First-principles data

When La3Y3In2GaGe3 [C2] is calculated with SCAN+rVV10 (remark: doubtful: it includes the strain energy of another functional's geometry), the energy of mixing from LaYGaGe and LaYInGe in the Amm2 structure is 4.812 meV/atom.